Crystal	Space group	System	Theory	Remark	Result
CrPd6In intermetallic	Pmmm	Ga_In, substitution level 1/4	PBEsol	-	DOS near EF (about ±0.4 eV) 0.937 states/eV per atom; net magnetic moment of the simulation cell (spin only) 0.000 μB; largest local spin magnetic moment μ_spin 2.803 μB
TiAu4 intermetallic	C2/m	Li_Au, substitution level 1/24	r2SCAN+SOC	doubtful: the average over energy may be far from the value at the Fermi level itself, and can even change the other way	DOS near EF (about ±0.4 eV) 0.633 states/eV per atom
Zr4C2N	Cmmm	-	MS1	-	DOS near EF (about ±0.4 eV) 0.312 states/eV per atom
Zr2ZnN	R-3m	Hf substituting for Zr, 1 in 14	rev-vdW-DF2	-	DOS near EF (about ±0.4 eV) 0.496 states/eV per atom
Bi2La4AsN2	C2/m	In_Bi, substitution level 1/6	r²SCAN	-	DOS near EF (about ±0.4 eV) 0.233 states/eV per atom
La2WMoC3 (lanthanum tungsten molybdenum carbide)	Cm	-	PBEsol	-	DOS near EF (about ±0.4 eV) 0.479 states/eV per atom
TaMo3S4Te4	Pm	I substituting for Te (site 3 of 4), 1 in 8	rev-vdW-DF2	-	DOS near EF (about ±0.4 eV) 0.248 states/eV per atom
NbIr	P4/mmm	-	PBEsol	-	DOS near EF (about ±0.4 eV) 0.820 states/eV per atom
Nb8V2Mo intermetallic	C2/m	-	HSE06	-	DOS near EF (about ±0.4 eV) 1.034 states/eV per atom
Zr3GaSe (zirconium gallium selenide)	Cmcm	-	r2SCAN+SOC	-	DOS near EF (about ±0.4 eV) 0.635 states/eV per atom
YGa3 intermetallic	R-3m	Ge_Ga (12-fold site), substitution level 1/36	HSE06	-	DOS near EF (about ±0.4 eV) 0.259 states/eV per atom
La4Ge3 (lanthanum germanide)	I-43d	La_i⁰, 28-atom supercell	LDA	doubtful	DOS near EF (about ±0.4 eV) 0.625 states/eV per atom